First-principles data

- H interstitial near the Si(001) interface with HfSiO4, 4.1 Å into the amorphous HfSiO4 from interface 2, the lower (001) face of Si against HfSiO4, bonded to 1 O at charge +1, bonded to 1 Hf + 1 Si at charge -1, Fermi level at the VBM of Si, against H2 molecules: HSE06 (remark: one site in one model; includes a wider rearrangement of the stack; not checked against measurements) formation energy of the defect with charge q = +1 -0.70 eV
- Mo(HCl)(NH2)Cl4 adsorbed on Mo/N-terminated β-Mo2N(001): RPBE//rev-vdW-DF2 (remark: the same calculation in rev-vdW-DF2 missed its lab check; some starts fell apart, so it may be short-lived) formation energy w.r.t. Mo(s) + HCl(g) + NH3(g) + H2(g) -3.04 eV
- adsorbed Al(CH3CH(CH2)CH3)3F on the Al–Ru-terminated (110) surface of RuAl: r2SCAN+rVV10//rev-vdW-DF2 (remark: the same calculation in rev-vdW-DF2 missed its lab check; the slab's lower magnetic state isn't used) formation energy w.r.t. Al(s) + CH4(g) + HF(g) + H2(g) 5.08 eV
- NH on aluminum-terminated D0₂₃-structured ZrAl3(110): optB88-vdW//rev-vdW-DF2 (remark: the same calculation in rev-vdW-DF2 missed its lab check) energy of formation from NH3(g) and H2(g) -1.19 eV
- Cl interstitial in an amorphous In-Zn mixed oxide (In:Zn = 1:2 by moles of metal), at a site where it rests at charge -1 as a chloride ion, with Cl bonded to Zn at 2.33 Å, Zn at 2.51 Å, Zn at 2.66 Å, Fermi level at the conduction band minimum, against ½Cl2: HSE06 (remark: a learned potential made the glass; not checked against measurements; one site in one model; includes a lasting rearrangement of the glass) formation energy at charge -1 -0.91 eV
- BHCl/Rh(100) adsorption system: rev-vdW-DF2 (remark: this method missed its lab check; some starts fell apart, so it may be short-lived) E_form (ref. BH3(g), HCl(g), H2(g)) -2.76 eV
- adsorbed SiCl3 on the silicon-terminated (111) surface of NiSi2 already bearing 3.5 CH3 per square nanometer, 1.15 nm² cell: r2SCAN+rVV10//rev-vdW-DF2 (remark: the same calculation in rev-vdW-DF2 missed its lab check on clean surfaces) E_form (ref. HCl(g), SiH4(g), H2(g)) -3.29 eV, change in adsorption energy relative to the clean surface (positive = weaker binding) 0.21 eV
- Mo(CH3C(O)CC(CH3)O)(acac) adsorbed on Mo(110) precovered with 11.4 O per nm², 1.75 nm² cell, acac: acetylacetonate: optB88-vdW//rev-vdW-DF2 (remark: the same calculation in rev-vdW-DF2 missed its lab check on clean surfaces; the layer rearranges into a higher form than its reference, and a lower one may exist; an adsorbed state may be short-lived; the layer has a lower arrangement that the search missed) formation energy w.r.t. Mo(s) + CH4(g) + H2O(g) + H2(g) 9.02 eV, change in adsorption energy relative to the clean surface (positive = weaker binding) 3.68 eV
- substitutional indium (In_Hf) near the interface in an amorphous HfO2-on-InGa3Zn2O8 stack, both layers amorphous, 5.7 Å into the amorphous HfO2 from interface 2, at a site bonded to 7 O, Fermi level at the VBM of amorphous InGa3Zn2O8, against tetragonal In and hcp Hf: r2SCAN (remark: one site in one model; not converged with the cell's size; not checked against measurements) formation energy of the defect with charge q = +1 7.41 eV
- vacant O site near the boundary between non-crystalline La2O3 and non-crystalline SiO2, 0.5 Å into the amorphous La2O3 from interface 1, at a site bonded to 2 La + 1 Si, Fermi level at the VBM of amorphous La2O3, against O2 molecules: r2SCAN (remark: one site in one model; not converged with the cell's size; not checked against measurements) formation energy of the defect with charge q = +1 4.08 eV
- Si monovacancy near the interface between Si4O5N2 and Si(001), 1.0 Å into the Si from interface 1, at a site bonded to 1 O + 3 Si, Fermi level at the VBM of Si, against Si: r2SCAN (remark: one site in one model; a nearby site is lower; a lower state of another sort isn't counted; not checked against measurements) formation energy of the defect with charge q = -1 4.01 eV
- interstitial N atom in the vicinity of the a-HfO2/a-InGaZn4O7 interface, 0.6 Å into the amorphous HfO2 from interface 2, bonded to 3 O at charge +5, bonded to 1 Hf + 1 In + 1 O + 1 Zn at charge -1, Fermi level at the VBM of amorphous InGaZn4O7, against N2 molecules: HSE06 (remark: one site in one model; its depth differs with its charge; not checked against measurements) formation energy of the defect with charge q = +2 -1.17 eV
- NiCl adsorbed on (111)-oriented, Ni/Si-terminated NiSi after predeposition of 7.8 Ni atoms per nm², 1.16 nm² cell: optB88-vdW//rev-vdW-DF2 (remark: the same calculation in rev-vdW-DF2 missed its lab check on clean surfaces) formation energy E_f with respect to solid nickel and gaseous HCl and H2 -1.60 eV, change in adsorption energy relative to the clean surface (positive = weaker binding) 0.30 eV
- CHCCHCCH/Ir(100) adsorption system: RPBE//rev-vdW-DF2 (remark: the same calculation in rev-vdW-DF2 missed its lab check) energy of formation from CH4(g) and H2(g) 5.93 eV
- O interstitial near the Si(001) interface with Al2O3, 0.6 Å into the Si from interface 2, the lower (001) face of Si against Al2O3, bonded to 2 Si at charge 0, bonded to 2 Al at charge -2, Fermi level at the VBM of Si, against O2 molecules: HSE06 (remark: one site in one model; not converged with the cell's size; not checked against measurements) formation energy of the defect with charge q = 0 -3.58 eV
- substitutional Cl on the O site in amorphous Ga-Zn-O (Ga:Zn = 5:1), at an O site originally bonded to Ga at 1.85 Å, Ga at 1.85 Å, Ga at 1.89 Å, Fermi level at the conduction band minimum, against ½Cl2 and ½O2: HSE06 (remark: a learned potential made the glass; not checked against measurements; one site in one model; a lower form of another sort isn't counted) formation energy at charge +1 3.84 eV